Simulation summary

1. fluorine atom occupying an interstitial hole at the Σ3 (112)[1-10] symmetric tilt CSL boundary in CsCl-structure NiAl, ground-state interstitial site, Γ = 1/0.80 atoms/nm²: DFT (r2SCAN) (remark: not checked against measurements) segregation energy relative to an interstitial site in bulk NiAl (negative = favourable) -0.85 eV
2. interstitial C at the coincidence interface of NiAl(110) with Ta-terminated WC-type TaN(0001), one solute atom per 1.51 nm², matched at 13:20 surface cells, rotated by 16.1°, TaN strained by 1.5% and -0.6%: RPBE (remark: not checked against measurements; an idealized interface, with no sites tried inside the TaN) E_seg,min (bulk interstitial reference in NiAl, negative = bound) -2.83 eV